{"formula": "Hf2GeSiO8", "sg": "I-4", "xc": "PBEsol", "remark": "doubtful", "reciprocal of the direction-averaged inverse hole effective mass [m₀]": 1.449}
{"formula": "B3 AlAs", "lab value": "static permittivity 10 (zincblende)", "xc": "PBEsol", "static dielectric constant ε0": 11.5}